{"formula": "Na₂Mg₃F₈", "sg": "C2/m", "xc": "r2SCAN", "bulk modulus [GPa]": 55}
{"formula": "Mn₂Se₃", "sg": "R3̄", "xc": "r²SCAN+rVV10", "enthalpy of formation [eV/atom]": -0.76}
{"formula": "Y₃RuIn", "sg": "Pm3̄m", "xc": "derived from r²SCAN and from the RPA on formation and cohesion (on r²SCAN's orbitals)", "abs(ΔE_f(RPA) − ΔE_f(DFT)) [eV/atom]": 0.126}
{"formula": "TaNbO4", "sg": "P21", "xc": "HSE06", "calculated E_g (direct) [eV]": 1.49}
{"formula": "KMgP", "sg": "P6₃/mmc", "xc": "r2SCAN", "crystal density [g/cm³]": 1.90, "signed distance to the hull of all other phases (positive above) [meV atom⁻¹]": 150, "cohesive energy [eV/atom]": 2.65}
{"formula": "NiMn2S4", "sg": "Imma", "xc": "r2SCAN", "maximum local magnetic moment [μ_B]": 3.84, "J_s [T]": 0.58, "unsigned degree of spin polarisation at E_F [%]": 37, "energy of the lowest non-ferromagnetic order relative to the ferromagnetic state [meV per magnetic atom]": 51}
{"formula": "Y3Ni2Cu9", "sg": "Immm", "xc": "r2SCAN", "crystal density [g/cm³]": 7.48, "signed distance to the hull of all other phases (positive above) [meV atom⁻¹]": 44, "cohesive energy [eV/atom]": 4.24, "total DOS at the Fermi energy [per eV per atom]": 0.46}
{"formula": "lead(II) telluride", "sg": "P6₃/mmc", "xc": "r²SCAN+rVV10", "crystal density [g/cm³]": 7.98, "signed distance to the hull of all other phases (positive above) [meV atom⁻¹]": 43, "cohesive energy [eV/atom]": 3.23, "lab value": "PbTe (Fm-3m): density = 8.16 g/cm³ (300 K), cohesive energy = 465 kJ/mol (heats of formation)"}